| Compound | System | Method | Remark | Energy cost of removal at the easiest site found, with any ligands abstracted from the surface [eV] |
|---|---|---|---|---|
| bare NbN(100) | removal of one surface atom as Nb(g), 0.78 nm² cell | RPBE//r2SCAN+rVV10 | not checked against measurements; an upper bound | 7.92 |